DFT results

[r2SCAN+rVV10] CsLa2CuSe4 (cesium lanthanum copper selenide) (Cmcm): average on-site force constant of Cs = 38 N/m, average on-site force constant of La = 115 N/m, average on-site force constant of Cu = 47 N/m, average on-site force constant of Se = 88 N/m
[r2SCAN meta-GGA] Ba2HfZrN4 (barium hafnium zirconium nitride) (P4mm) (remark: signs depend on the cell's orientation): piezoelectric matrix element e15 (stress-charge form) = 0.04 C m⁻², piezoelectric matrix element e31 (stress-charge form) = 0.07 C m⁻², piezoelectric matrix element e33 (stress-charge form) = 0.15 C m⁻²
[r2SCAN and HSE06] alpha-As2Cu2O7: low-frequency dielectric constant = 8
[r2SCAN meta-GGA] EuLiO12P4 (C2/c), at 600 kelvin: κ_L along a = 1.7 W/mK, lattice thermal conductivity κ_l in the b direction = 1.6 W/mK, κ_L,c = 1.4 W/mK